First-principles data

* Nb3Ru4Ga in R-3m: PET-MAD-S 1.6 (machine-learned potential) bulk modulus 193 GPa
* high-temperature BaGeO3, (100) slab, 6.8 Å film: HSE12 electron affinity 1.12 eV
* V8CdIr7 in I4mm, middle pair: DFT-r2SCAN (remark: doubtful) interaction energy of the pair (negative for attraction) 0.515 eV
* Sc2VO5 in I-4, In substituting for V (4-fold site), 1 in 5: PBE0 theoretical gap between filled and empty levels 0.000 eV, net spin moment of the cell 3 μB, largest spin moment on one atom 0.645 μB
* ZB InAs, Na substituting for In, 1 in 16: DFT-r2SCAN lattice constant a 6.125 Å, mean distance from the doped site to its 4 nearest neighbours 2.761 Å, change in volume per atom 0.823 %
* trigonal MnSrCs2Br6 in P-3m1: DFT-PBEsol electron effective mass 2.05 electron masses
* tetragonal Al2RuSc3 in P4/mmm, Ni substituting for Ru, 1 in 4: SOGGA density of states within about 0.4 eV of the Fermi level 0.457 states/eV per atom
* Cr2Rh5 in C2/c: MACE-MPA-0 (machine-learned potential) volume 13.5 Å³ per atom
* MgHfTi2O7 in C2, F substituting for O (site 1 of 4), 1 in 21: DFT-PBEsol net spin moment of the cell 1 μB, largest spin moment on one atom 0.336 μB
* CsCl-type NpAs in Pm-3m, (110) surface, 9.7 Å film: DFT-r2SCAN work function 3.78 eV
* monoclinic Al2MgGeN4 in Pm, neutral native Ge interstitial, 32-atom cell, from the pure elements: DFT (LDA) (remark: doubtful: it includes the strain energy of another functional's geometry) formation energy 7.41 eV
* hexagonal MnCoGe in P63/mmc, Au substituting for Co, 1 in 12: DFT-r2SCAN density of states within about 0.4 eV of the Fermi level 0.449 states/eV per atom, spin polarisation near the Fermi level -14.05 %, largest spin moment on one atom 3.731 μB